First-principles data

Calculations on a neutral vacancy on the Si sublattice (site 2 of 2) in monoclinic Mg$_3$Y$_2$Si$_3$N$_8$ in Pm (32-atom cell) with DFT-HSE06 yield a computed maximum gap around the Fermi energy of 0.794 eV, a computed highest occupied to lowest unoccupied eigenvalue gap of 0.000 eV, a total magnetic moment per cell of 4 μB and a largest atomic spin magnetic moment of 0.657 μB. With r²SCAN+rVV10, we obtain for the (010) surface plane of orthorhombic Mn$_2$B in Fddd (5.3 Å film) (remark: doubtful: the run may have ended in a false, metastable or unconverged electronic or spin state) a density of states N(E) averaged over approximately E$_F$ ± 0.2 eV of 0.542 states/eV per atom, a spin polarization near the Fermi level of 32.24 % and a largest atomic spin magnetic moment of 3.687 μB. Calculations on monoclinic TiVO$_4$ in P2$_1$/m with DFT-PBEsol yield a VRH shear modulus G of 27.21 GPa, a Young's modulus E in the Hill approximation of 72.26 GPa, a largest atomic spin magnetic moment of 0.709 μB, a Poisson's ratio (Voigt–Reuss–Hill average) of 0.328, a longitudinal wave speed c$_L$ in a polycrystal of 6.122 km/s and a transverse wave speed c$_T$ in a polycrystalline solid of 3.098 km/s. With HLE17, we obtain for a neutral vacancy on the Ge sublattice (site 1 of 2) in tetragonal ScGe$_2$TaO$_8$ in I$\bar{4}$m2 (24-atom cell) a total magnetic moment per cell of 3.999 μB. With DFT-HSE06, we obtain for a Gd-for-Sc substitution in rock-salt ScS (1 in 16) a density of states N(E) averaged over approximately E$_F$ ± 0.4 eV of 0.440 states/eV per atom, a spin polarization near the Fermi level of -0.66 %, a total magnetic moment per cell of 6.911 μB and a largest atomic spin magnetic moment of 7.075 μB. Calculations on a Li-for-Au substitution in tetragonal Pt$_6$AuGa in P4/mmm (1 in 4) with r²SCAN+SOC yield a density of states N(E) averaged over approximately E$_F$ ± 0.4 eV of 0.793 states/eV per atom. With DFT-r2SCAN, we obtain for Be substituting for Si (12-fold site) in TiSi2 in C2/c (1 in 20) a density of states N(E) averaged over approximately E$_F$ ± 0.4 eV of 0.246 states/eV per atom. Calculations on the (100) surface plane of monoclinic ordered TlBr$_{0.8}$I$_{0.2}$ in C2/m (6.8 Å film) with AM05 yield an electron affinity (EA) of 2.96 eV. Calculations on a neutral Zn self-interstitial in hexagonal Mg$_{14}$ZnGa in P$\bar{6}$m2 (48-atom cell, from the pure elements) with DFT-HSE06 (remark: doubtful: it includes the strain energy of another functional's geometry) yield a defect formation enthalpy ΔH$_f$ of 1.07 eV. With DFT-PBEsol, we obtain for rhombohedral Sr$_4$Pt$_2$Au in R$\bar{3}$m a density of states N(E) averaged over approximately E$_F$ ± 0.4 eV of 0.525 states/eV per atom. Calculations on FePt4Ni4 in I4/mmm with EAM (force field) yield a lowest zone-center optical phonon frequency (negative if imaginary) of 88.98 cm-1. Calculations on orthorhombic AgInSnSe$_4$ in Imma with PET-OMAD-S (machine-learned potential) yield a VRH shear modulus G of 16.67 GPa, a Young's modulus E in the Hill approximation of 45.67 GPa, a highest phonon frequency at q = 0 for the cell used in the calculation of 219.4 cm-1, a Poisson's ratio (Voigt–Reuss–Hill average) of 0.370, a longitudinal wave speed c$_L$ in a polycrystal of 3.632 km/s and a transverse wave speed c$_T$ in a polycrystalline solid of 1.652 km/s. With DFT-r2SCAN, we obtain for a neutral La-on-Lu antisite defect in rhombohedral LaLuO$_3$ in R$\bar{3}$ (30-atom cell) an average outward relaxation of the first-neighbor shell around the defect of 0.129 angstrom and a largest host-atom relaxation distance of 0.214 angstrom. With DFT-r2SCAN, we obtain for a neutral vacancy on the Se sublattice in triclinic ScSeS in P$\bar{1}$ (36-atom cell) a largest host-atom relaxation distance of 1.161 angstrom. Calculations on the (11$\bar{2}$0) surface plane of rhombohedral CaLa$_2$P in R$\bar{3}$m (4.0 Å film) with PET-OMat-S (machine-learned potential) yield a surface energy γ of 0.70 J/m^2. With DFT (LDA), we obtain for a sheet of monoclinic BiRhBr$_6$ in C2 (1 layer) a VBM depth below vacuum of 6.46 eV. With r²SCAN+SOC, we obtain for the (11$\bar{2}$0) surface plane of trigonal Ru$_5$RhPt$_2$ in P3m1 (6.8 Å film) a work function Φ of 4.64 eV. With HISS, we obtain for the (010) surface plane of monoclinic Co$_3$PdNi$_6$ in P2$_1$/m (7.0 Å film) a density of states N(E) averaged over approximately E$_F$ ± 0.2 eV of 0.170 states/eV per atom, a spin polarization near the Fermi level of 15.36 % and a largest atomic spin magnetic moment of 2.258 μB. Calculations on a Ni-for-Mg substitution in rock-salt MgO (1 in 27) with optPBE-vdW yield a computed maximum gap around the Fermi energy of 1.832 eV and a computed highest occupied to lowest unoccupied eigenvalue gap of 1.832 eV. When undoped MgO (Fm-3m) is measured, the band gap is 7.8 eV (direct). Calculations on triclinic InGa$_5$Al$_2$N$_4$P$_4$ in P1 with MACE-MPA-0 (machine-learned potential) yield a ΔH$_f$ of -0.33 eV atom⁻¹. Calculations on the (001) surface plane of triclinic AgCu$_3$In in P$\bar{1}$ (18.2 Å film) with DFT-r2SCAN yield a density of states N(E) averaged over approximately E$_F$ ± 0.2 eV of 0.309 states/eV per atom. Calculations on an In-for-Nb substitution in tetragonal Nb$_4$N$_5$ in I4/m (1 in 16) with DFT-HSE06 yield a density of states N(E) averaged over approximately E$_F$ ± 0.4 eV of 0.126 states/eV per atom. Calculations on monoclinic Ag$_2$Al$_2$Se$_3$Te in C2 with DFT-r2SCAN yield a computed maximum gap around the Fermi energy of 1.684 eV and a computed highest occupied to lowest unoccupied eigenvalue gap of 1.684 eV. Calculations on tetragonal CsPb$_2$F$_5$ in I4/mmm with DFT-PBEsol yield a ΔH$_f$ of -2.41 eV atom⁻¹.